Simulation summary

Compound & Space group & Case & Method & Remark & Result \\
\hline
clausthalite (PbSe) & - & [110], [001] shear strain component = +6.75% & GFN1-xTB (tight binding) & - & energy relative to the unstrained cell 6.070 meV/atom; shear stress 1.139 GPa \\
Ti4Al3 & I4/mmm & - & vdW-DF-cx & - & density of states within about 0.2 eV of the Fermi level 1.064 states/eV per atom \\
Ag1 Pd2 Zn1 & P4/mmm, no. 123 & - & DFT-PBEsol & without LO-TO splitting & highest zone-center phonon frequency 222 cm-1 \\
Ag4 Fr2 Rb2 Se3 Te1 & Cm, no. 8 & - & DFT-PBEsol & - & shear modulus (Hill average) 16.00 GPa; Young's modulus (Hill average) 40.80 GPa; highest zone-centre vibration of the computed cell 178.4 cm⁻¹; energy of mixing from FrRbAg2Te2 and FrRbAg2Se2 in the P-3m1 structure 6.346 meV/atom; Poisson's ratio (Hill average) 0.275; longitudinal speed of sound in a polycrystal 2.887 km/s \\
Ca1 O6 Se1 Si1 & P312, no. 149 & - & HISS+SOC & doubtful & hole mass (harmonic mean over directions) 3.077 m_e \\
As1 Ge4 P3 & I4mm, no. 107 & under 9 GPa pressure & r2SCAN+SOC & - & computed band gap 0.00 eV \\
Cd1 Mg3 O4 & Pmmm, no. 47 & - & DFT-r2SCAN & - & static dielectric constant 16.2 \\
Ga1 Rb1 Te2 & I4/mcm, no. 140 & - & DFT-PBEsol & - & volume 33.0 Å³/atom \\
As1 Bi1 Ca2 Cs2 & P4mm, no. 99 & - & DFT-r2SCAN & - & computed band gap 1.64 eV \\
N1 W1 & P$\bar{6}$2m, no. 189 & - & HISS & - & computed band gap 0.00 eV \\
Au1 Rh1 Se2 & R$\bar{3}$m, no. 166 & - & PET-OMat-S (machine-learned potential) & - & elastic constant C44 4.83 GPa; Poisson's ratio (Hill average) 0.407; longitudinal speed of sound in a polycrystal 3.497 km/s; transverse speed of sound in a polycrystal 1.382 km/s; elastic Debye temperature 164.7 K \\
LiGaSTe & I212121 & - & DFT-PBEsol & - & static dielectric constant 9.7 \\